- K3CoO3Br in P63/m: r²SCAN+U+rVV10 calculated band gap E$_{g}$ 1.60 eV
- AcThS$_{3}$ in #62: r²SCAN+rVV10 modulus of rigidity (G) 46 GPa, elastic modulus 117 GPa